First-principles data

K6H5Cl [C2/m, no. 12] was studied in r²SCAN, where its E above hull equals 12 meV/atom, its cohesive energy E_c equals 2.11 eV atom⁻¹ and its crystallographic density D_x equals 1.56 g cm⁻³.
Within r²SCAN, NbHfP [Pnma, no. 62] is found to have an ε_2 at 3 eV excluding the intraband (Drude) term of 15 and an ε_2 at 5 eV excluding the intraband (Drude) term of 12.
Cs2CeGe2O6 [R-3m] was studied in r2SCAN+U, where its E above hull equals 17 meV/atom and its crystallographic density D_x equals 5.37 g cm⁻³.
Within r²SCAN, CdAg [Pm-3m, no. 221] is found to have a real dielectric function ε_1(633 nm) of -5.4 and an absorptive part ε_2 of the complex permittivity for 633 nm light of 8.5.
Within r²SCAN, NiMg [Pm-3m, no. 221] is found to have a ħω_p (intraband, unscreened) of 6.12 eV, an energy of the lowest-lying plasmon of 14.39 eV, a localised surface plasmon Q factor (−ε_1/ε_2) for 633 nm light of 0.73, an absorptance averaged over the solar spectrum in the opaque limit of 34 %, a daylight transmission at 10 nm thickness of 38 % and an avg. Im ε_inter for λ from 800 to 2500 nm of 26.
InPd6Sr12 [Im-3, no. 204] was studied in r²SCAN, where its atomic volume equals 34.7 Å^3/atom.
La2SeS [Pmmn] was studied in r2SCAN+rVV10, where its hyperbolic bandwidth equals 0.00 eV and its avg. Im ε_inter for λ from 800 to 2500 nm equals 6.5.
Within r²SCAN, Cu3Pt4 [C2/m, no. 12] is found to have an ε_2 at 0.5 eV excluding the intraband (Drude) term of 118, an ε_2 at 0.75 eV excluding the intraband (Drude) term of 94, an ε_2 at 1 eV excluding the intraband (Drude) term of 76, an ε_2 at 1.25 eV excluding the intraband (Drude) term of 51, an ε_2 at 1.5 eV excluding the intraband (Drude) term of 37 and an ε_2 at 2 eV excluding the intraband (Drude) term of 22.